DFT results

r²SCAN+rVV10 gives the (100) Ba₃As₄ surface (Fdd2, orthorhombic) a surface formation energy of 0.56 J/m².
DFT-r2SCAN gives the (101) surface of CuSO4 (Pnma) a surface formation energy of 0.58 J/m².
DFT-r2SCAN gives the (110) Zr₂Ni₇ surface (C2/m, monoclinic) (spin polarization neglected) a surface formation energy of 2.45 J/m².
r²SCAN+rVV10 gives the (101) In₃Te₂Se₂ surface (C2/m, monoclinic) a surface formation energy of 0.38 J/m².
r²SCAN+rVV10 gives the (103) anti-ThCr2Si2-type Gd₂BiO₂ surface a surface formation energy of 0.99 J/m².
r²SCAN+rVV10 gives the (10-11) surface of Y2AsO (R-3m) (remark: perhaps lowered by a distortion) a surface formation energy of 0.79 J/m².
r²SCAN+rVV10 gives the (011) surface of KNaSe (Pnma) a surface formation energy of 0.46 J/m².
DFT-r2SCAN gives the (130) Hf₄BN₂ surface (Cmcm, orthorhombic) a surface formation energy of 2.02 J/m².